HSE06-D3(BJ)//r2SCAN+rVV10 run on non-crystalline SiO2 with 4.1 surface OH groups per square nanometer, reaction O-H* + BuCCH → O-(BuCCH·H)* (BuCCH = 1-hexyne), 1.45 nm² cell (remark: not checked against measurements; one patch of a glass that a learned potential made; the slab has a lower form) finished: ΔE_rxn (separated reactants → adsorbed products, surface annealed) = -1.80 eV
r2SCAN run on β-silicon nitride, interstitial iridium atom (Ir(i)), net spin 1 μB at charge +2 and 2 μB at charge +1 (remark: the carrier changes its orbital on the way; such barriers missed their lab check, and real ones can be far lower) finished: nonradiative electron capture barrier in the Marcus approximation, charge state +2 before capture = 2.21 eV, Marcus activation energy for hole capture by the defect in charge state +1 = 0.00 eV
r2SCAN run on 4H-SiC (space group P63mc), O on C's site next to interstitial H, 4H polytype, charge -1, C1 symmetry, local vibrational mode: the 4th highest of 4, an asymmetric Si-O-Si stretch (remark: may lie within the host's longitudinal optical band) finished: harmonic frequency = 990 cm⁻¹, ω_harm (²⁸Si → ³⁰Si at one Si 1.62 Å from defect O) = 986 cm⁻¹
ωB97M-V//r2SCAN+rVV10 run on glassy AlF3, reaction AlCl2* + F* + HCl(g) → AlCl3* + HF(g) at a top Al atom (originally bonded to 5 F), 1.39 nm² cell (remark: not checked against measurements; a state may be metastable; one site of one small amorphous model) finished: energy change on ligand uptake = 0.86 eV
LAK on r2SCAN geometries run on amorphous indium zinc oxide with an atomic In:Zn ratio of 2:1, O atom (neighbours Zn at 1.86 Å (which has 4 O), Zn at 1.95 Å (4 O), In at 2.19 Å (6 O); 2.4 Å from the defect) at interstitial H (charge 0; as H on metal; nearest metals Zn at 1.7 Å, In at 2.1 Å, Zn at 3.0 Å, Zn at 3.3 Å and In at 3.4 Å) (remark: a learned potential made the glass; the structure isn't a minimum in HSE06; this form is never the stable one in HSE06) finished: oxygen-17 isotropic hyperfine coupling (HFC) = -48.0 MHz, ¹⁷O hyperfine coupling Axx (smallest-magnitude principal value) = -19.0 MHz, intermediate-magnitude principal value of the ¹⁷O hyperfine tensor = -19.0 MHz, largest-magnitude ¹⁷O A-tensor principal component = -105 MHz
r2SCAN on r2SCAN+rVV10 geometries run on non-crystalline InGaZnO4 carrying 6.9 OH per nm² of surface, surface Ga atom (bonded to 5 O; 4.4 Å below the adsorbate-free surface's top heavy atom) beside the adsorbed product of the step O-AlMeCl* + H2O → O-AlCl(OH)* + CH4 (earlier: AlMe2Cl monomer binds at O-H and loses Me as CH4), coverage 0.86 per nm² (remark: one small patch, and a learned potential made the glass; the surface is metastable, as it has a lower form; the product may have lower forms) finished: Ga Bader charge (ground state) = 1.92 e, net Bader charge of the core-ionized gallium atom, core-hole charge included = 2.30 e
r2SCAN run on amorphous multicomponent oxide with In, Ga and Zn cations in a mole ratio of 1:2:1, O atom (bonded to 1 In, 1 Ga and 2 Zn; to 1 Ga and 2 Zn without the defect; 3.78 Å from the defect) at an O vacancy holding one H (charge -1; as H on metal; the missing O was bonded to 1 In, 2 Ga and 1 Zn; nearest metals Zn at 1.8 Å, In at 2.2 Å, Ga at 2.4 Å, Ga at 3.1 Å and Zn at 3.4 Å) (remark: such values missed their lab check; a learned potential made the glass; it may ionize in a larger cell; metals trap two of the electrons, and in HSE06 such forms are almost never as stable as charge +1) finished: ¹⁷O C_Q = 3.76 MHz, quadrupole asymmetry parameter η = 0.81
ωB97M-V/SMD//B3LYP-D4 run on the first intermediate in the aqueous cleavage of the Si-N bond of Si(NHSiH3)(NH2)2-NHSiH3 (a cluster model of silicon nitride) by HF, 3 further explicit waters, etchant at 1 mol/L, associative path; at this point: adduct finished: Wiberg bond index of the Si–N bond to the leaving group = 0.75, net atomic charge of the silicon centre from intrinsic atomic orbitals = 1.76 e, IAO charge on the leaving N = -1.18 e, Wiberg bond index (WBI) for the new Si-F bond = 0.45
r2SCAN+rVV10 on r2SCAN geometries run on an extra Al atom in amorphous sp²-bonded BN, charge +1, mean over cells (remark: not checked against measurements; the glass is a bond-switching model; an electronic state is unsure; may be too low, as a lower state was found; a lower path may be missing) finished: barrier to diffuse 10 Å from its lowest-energy site = 5.05 eV
LAK on r2SCAN geometries run on amorphous indium zinc oxide with an atomic In:Zn ratio of 1:2, Zn atom (bonded to 4 O at 1.85 to 2.05 Å), defect-free, quenched sample 2 (remark: such values missed their lab check; a learned potential made the glass) finished: ⁶⁷Zn NQCC (C_Q) = -29.3 MHz
ωB97M-V//ωB97X-D3(BJ) run on gas-phase dissociation Cu(OiPr)⁺ → Cu + OiPr⁺ (rearranged) (remark: not checked against measurements; unsure, as CCSD(T) disagrees) finished: ΔE_diss(0 K) = 0.08 eV
CCSD(T)//ωB97X-D3(BJ) run on Ti(OH)⁻ + Cl dissociation channel of electron attachment to an isolated TiCl(OH) molecule (remark: not checked against measurements) finished: thermochemical onset at 0 K = 4.44 eV
r2SCAN run on F on O's site in amorphous In-Ga-Zn oxide (In:Ga:Zn = 2:1:2), charge -1, as a fluoride ion, with two electrons trapped near it, with F bonded to Zn at 2.19 Å, In at 2.21 Å, In at 2.23 Å (remark: a learned potential made the glass; the ion has left its site, so it's more like an interstitial near a neutral vacancy) finished: highest harmonic vibrational frequency of the defect atoms (host fixed) = 339 cm⁻¹, net Bader charge of that fluorine atom = -0.80 e
r2SCAN+rVV10 run on a free-standing (011) film of 8 cation layers cut from polar orthorhombic (Pca21) HfO2, polar axis c, at -1.5% biaxial strain, with 1 × (OH⁻ added on the positive face and H⁺ added on the negative face) per 36 Å² cell (remark: not checked against measurements) finished: mean d(M–O_2c) at the P⁺ surface = 1.97 angstrom, average net atomic charge (Bader) of oxygen with 2 cation neighbors at the polarization's positive face = -1.25 e, mean d(M–O_3c) at the P⁺ surface = 2.08 angstrom, average net atomic charge (Bader) of oxygen with 3 cation neighbors at the polarization's positive face = -1.29 e, mean metal–OH distance for OH bonded to 1 metal atom at the positive polar face = 1.95 angstrom, average net Bader charge of 1-fold cation-coordinated OH at the positive polar surface = -0.64 e
transition-state theory with Eckart tunneling on r2SCAN-D4//ωB97X-D3(BJ) run on reaction in which gaseous TaCl5 and Al(N(CH3)2)3 swap ligands to produce gaseous Ta(N(CH3)2)Cl4 and Al(N(CH3)2)2Cl (remark: not checked against measurements; in ωB97M-V at 300 °C it's limited by collisions, so only an upper bound; a lower saddle may exist; overstated, as the saddle lies below the reactants; the pair may be trapped as a complex) finished: log10 k at 100 °C (high-pressure limit, k in cm³ molecule⁻¹ s⁻¹) = -9.7, log10 k at 200 °C (high-pressure limit, k in cm³ molecule⁻¹ s⁻¹) = -9.9, log10 k at 300 °C (high-pressure limit, k in cm³ molecule⁻¹ s⁻¹) = -10.8, log10 k at 400 °C (high-pressure limit, k in cm³ molecule⁻¹ s⁻¹) = -11.5
harmonic transition-state theory on RPBE//rev-vdW-DF2 run on reaction Ti(CH3CH(CH3)O)2* → Ti(CH3CH(CH3)O)* + CH3CH(CH3)O* on Si-terminated C49-TiSi2(021) (axes a < c < b) (remark: the surface itself rearranges) finished: log10 of the forward rate constant in s⁻¹ at 200 °C = 13.0, log10 of the forward rate constant in s⁻¹ at 300 °C = 13.1, log10 of the forward rate constant in s⁻¹ at 400 °C = 13.1
r2SCAN run on Ru solute atom at the [1-10]-axis Σ3 symmetric tilt CSL boundary on the (112) plane of bcc Mo, substituting on the most compressed Mo site, one solute atom per 0.73 nm² (remark: this method missed its lab check) finished: segregation energy relative to a substitutional site in bulk Mo (negative = favorable segregation) = -0.15 eV
harmonic transition-state theory on RPBE//rev-vdW-DF2 run on formation of cyclo[C(CH2CH3)CH2CH2CHCH]* and H* from cyclo[C(CH2CH3)CH2CH2CH2CH]* on the Ni(111) facet finished: log₁₀(k_−1/s⁻¹), reverse step, per site with θ = 1 for each reacting adsorbate, T = 300 °C = 8.5, base-10 logarithm of the reactive sticking coefficient at 300 °C = -13.0
rev-vdW-DF2//r2SCAN+rVV10 run on GaMe3 adsorbed on fluorinated α-Al2O3(0001), with 15.3 bridging F per nm², coverage 0.73 per nm², intact (remark: not checked against measurements) finished: electronic adsorption energy ΔE_ads, exothermic negative = -0.33 eV
rev-vdW-DF2//r2SCAN+rVV10 run on clean Ru(0001) surface, reaction [C2H5O]* + Hf(NEtMe)4 → NEtMe* + [C2H5O]Hf(NEtMe)3 (Hf(NEtMe)4 = tetrakis(ethylmethylamido)hafnium) at a full inhibitor layer of ethanol (bound by EtOH → C2H5O* + ½ H2; 5.7 per nm²), less one molecule per cell,, 1.57 nm² cell (remark: not checked against measurements; an unconfirmed saddle; the top may be a constrained point on the way into the layer) finished: ΔE‡ relative to the separated reactants = 1.18 eV, activation energy from the adsorbed state = 1.83 eV
r2SCAN+rVV10 run on gaseous silicon tetrafluoride (SiF4), F atom (bonded to Si; one of 4 alike), isolated molecule finished: d(F–Si) = 1.56 angstrom
CCSD(T)//ωB97X-D3(BJ) run on Cl atom loss from gaseous OsOCl2 to form OsOCl (remark: not checked against measurements; some of this molecule's thresholds have a large triples correction; includes a large, rough spin-orbit shift) finished: D_0 = 3.67 eV
r2SCAN+rVV10 run on antipolar orthorhombic Pbca ZrO2 with a calcium cation fraction of 3.12% and a compensating oxygen-vacancy concentration of 1.56% of O sites, clamped to the polar phase's (111) plane at 0% biaxial strain, in its own lowest orientation, one quasi-random Zr31CaO63 cell (remark: not checked against measurements) finished: smallest pseudocubic lattice constant = 5.049 angstrom, bpc (apc ≤ bpc ≤ cpc) = 5.105 angstrom, maximum pseudocubic lattice parameter = 5.272 angstrom
r2SCAN+rVV10 run on octafluorocyclobutane adsorbed on hydroxylated hexagonal La2O3(0001), with 10.0 OH per nm², coverage 0.83 per nm², intact (remark: one of several forms of this termination; the surface is metastable, as it has a lower form; a bond of the surface opens) finished: Bader net charge on the adsorbed molecule or its fragments = -0.06 e, vacuum level shift upon adsorption = 0.23 eV